With r²SCAN+rVV10, we obtain for SrAg2(CO3)2 (space group P-3) a field gradient Vzz (C) of 3.00 ×10²¹ V/m², a field gradient's asymmetry (C) of 0.00, a field gradient Vzz (O) of 12.1 ×10²¹ V/m², a field gradient's asymmetry (O) of 0.70, a quadrupole coupling size (O) of 7.51 MHz and a highest NQR line (O) of 2.09 MHz.
Calculations on tetragonal CaGa$_2$Bi (space group No. 123) with DFT-r2SCAN yield a field gradient Vzz (Ca) of 0.08 ×10²¹ V/m², a field gradient's asymmetry (Ca) of 0.00, a quadrupole coupling size (Ca) of 0.078 MHz, a highest NQR line (Ca) of 0.017 MHz, a field gradient Vzz (Ga) of 3.51 ×10²¹ V/m² and a field gradient's asymmetry (Ga) of 0.77.
With DFT-r2SCAN, we obtain for monoclinic LiYW$_2$O$_8$ (lithium yttrium double tungstate) (space group No. 13) a field gradient Vzz (W) of 24.2 ×10²¹ V/m² and a field gradient's asymmetry (W) of 0.97.
With DFT-r2SCAN, we obtain for monoclinic CuMnS$_4$ (space group No. 14) a field gradient Vzz (Cu) of -0.36 ×10²¹ V/m², a field gradient's asymmetry (Cu) of 0.64, a quadrupole coupling size (Cu) of 1.93 MHz, a highest NQR line (Cu) of 1.03 MHz, a field gradient Vzz (Mn) of -1.10 ×10²¹ V/m² and a field gradient's asymmetry (Mn) of 0.56.
With DFT-r2SCAN, we obtain for LaMg2MnN4 (space group Pmn21) a field gradient Vzz (La) of 10.2 ×10²¹ V/m², a field gradient's asymmetry (La) of 0.04, a quadrupole coupling size (La) of 50.9 MHz, a highest NQR line (La) of 10.9 MHz, a field gradient Vzz (Mg) of -0.96 ×10²¹ V/m² and a field gradient's asymmetry (Mg) of 0.73.
Calculations on orthorhombic Tl$_2$SrThCl$_8$ (space group No. 47) with r²SCAN+rVV10 yield a field gradient Vzz (Th) of -16.9 ×10²¹ V/m², a field gradient's asymmetry (Th) of 0.65, a quadrupole coupling size (Th) of 1268 MHz and a highest NQR line (Th) of 356 MHz.
With DFT-r2SCAN, we obtain for orthorhombic La$_5$PtGe$_2$ (space group No. 55) a field gradient Vzz (Ge) of -3.20 ×10²¹ V/m², a field gradient's asymmetry (Ge) of 0.92, a quadrupole coupling size (Ge) of 15.2 MHz and a highest NQR line (Ge) of 2.35 MHz.
Calculations on orthorhombic RbSm$_2$CuS$_4$ (space group No. 63) with DFT-r2SCAN yield a field gradient Vzz (Rb) of -1.93 ×10²¹ V/m², a field gradient's asymmetry (Rb) of 0.14, a quadrupole coupling size (Rb) of 6.24 MHz, a highest NQR line (Rb) of 3.13 MHz, a field gradient Vzz (Cu) of -2.50 ×10²¹ V/m² and a field gradient's asymmetry (Cu) of 0.64.
With DFT-r2SCAN, we obtain for trigonal Ba$_3$CaP$_2$N$_6$ (space group No. 164) a field gradient Vzz (N) of -3.97 ×10²¹ V/m², a field gradient's asymmetry (N) of 0.47, a quadrupole coupling size (N) of 1.96 MHz and a highest NQR line (N) of 1.70 MHz.
With DFT-r2SCAN, we obtain for orthorhombic BaRh$_3$Ge$_6$ (space group No. 63) a field gradient Vzz (Ba) of 3.43 ×10²¹ V/m², a field gradient's asymmetry (Ba) of 0.63, a quadrupole coupling size (Ba) of 19.6 MHz and a highest NQR line (Ba) of 10.4 MHz.
With r²SCAN+rVV10, we obtain for trigonal Mo$_2$TeS$_3$ (space group No. 156) a field gradient Vzz (Te) of -20.1 ×10²¹ V/m² and a field gradient's asymmetry (Te) of 0.00.
Calculations on orthorhombic AgInSn (space group No. 46) with DFT-r2SCAN yield a field gradient Vzz (Sn) of -3.88 ×10²¹ V/m² and a field gradient's asymmetry (Sn) of 0.84.
Calculations on monoclinic BaGa$_2$TiO$_6$ (space group No. 15) with DFT-r2SCAN yield a field gradient Vzz (Ba) of -14.0 ×10²¹ V/m², a field gradient's asymmetry (Ba) of 0.75, a quadrupole coupling size (Ba) of 79.8 MHz, a highest NQR line (Ba) of 43.5 MHz, a field gradient Vzz (Ga) of 8.06 ×10²¹ V/m² and a field gradient's asymmetry (Ga) of 0.91.
Calculations on trigonal Cu$_3$P (tricopper phosphide) (space group No. 164) with DFT-r2SCAN yield a field gradient Vzz (P) of -0.83 ×10²¹ V/m² and a field gradient's asymmetry (P) of 0.00.
With DFT-r2SCAN, we obtain for rhombohedral Y$_2$Ni$_3$Rh (space group No. 166) a field gradient Vzz (Rh) of -9.90 ×10²¹ V/m² and a field gradient's asymmetry (Rh) of 0.00.
With r²SCAN+rVV10, we obtain for cubic Ca$_4$P$_2$Se (space group No. 227) a field gradient Vzz (Se) of 0.00 ×10²¹ V/m².
Calculations on orthorhombic SrCaSnN (space group No. 63) with DFT-r2SCAN yield a field gradient Vzz (Sr) of 8.66 ×10²¹ V/m², a field gradient's asymmetry (Sr) of 0.32, a quadrupole coupling size (Sr) of 63.9 MHz, a highest NQR line (Sr) of 10.6 MHz, a field gradient Vzz (Ca) of -4.83 ×10²¹ V/m² and a field gradient's asymmetry (Ca) of 0.37.
With DFT-r2SCAN, we obtain for cubic SrLa$_7$ (space group No. 225) a field gradient Vzz (Sr) of 0.00 ×10²¹ V/m².
Calculations on trigonal CaMg$_2$(PO$_4$)$_2$ (space group No. 147) with DFT-r2SCAN yield a field gradient Vzz (Ca) of -0.52 ×10²¹ V/m², a field gradient's asymmetry (Ca) of 0.00, a quadrupole coupling size (Ca) of 0.512 MHz, a highest NQR line (Ca) of 0.110 MHz, a field gradient Vzz (Mg) of -1.19 ×10²¹ V/m² and a field gradient's asymmetry (Mg) of 0.00.
With DFT-r2SCAN, we obtain for YRh2Zn3 (space group Cmcm) a field gradient Vzz (Y) of -8.08 ×10²¹ V/m², a field gradient's asymmetry (Y) of 0.11, a field gradient Vzz (Rh) of -12.4 ×10²¹ V/m² and a field gradient's asymmetry (Rh) of 0.29.
With DFT-r2SCAN, we obtain for LaAu2GaAl (space group P4/nmm) a field gradient Vzz (La) of 5.69 ×10²¹ V/m², a field gradient's asymmetry (La) of 0.00, a quadrupole coupling size (La) of 28.3 MHz, a highest NQR line (La) of 6.07 MHz, a field gradient Vzz (Ga) of -4.14 ×10²¹ V/m² and a field gradient's asymmetry (Ga) of 0.00.
Calculations on monoclinic K$_3$La$_2$ScSe$_6$ (space group No. 12) with r²SCAN+rVV10 yield a field gradient Vzz (La) of 4.99 ×10²¹ V/m², a field gradient's asymmetry (La) of 0.02, a quadrupole coupling size (La) of 24.8 MHz, a highest NQR line (La) of 5.32 MHz, a field gradient Vzz (Sc) of -0.094 ×10²¹ V/m² and a field gradient's asymmetry (Sc) of 0.04.
With r²SCAN+U+rVV10, we obtain for NaAgCuBr5 (space group C2/c) a field gradient Vzz (Cu) of -10.3 ×10²¹ V/m², a field gradient's asymmetry (Cu) of 0.04, a quadrupole coupling size (Cu) of 54.8 MHz and a highest NQR line (Cu) of 27.4 MHz.
With DFT-r2SCAN, we obtain for orthorhombic La$_6$YAg$_5$ (space group No. 65) a field gradient Vzz (Y) of -5.14 ×10²¹ V/m² and a field gradient's asymmetry (Y) of 0.94.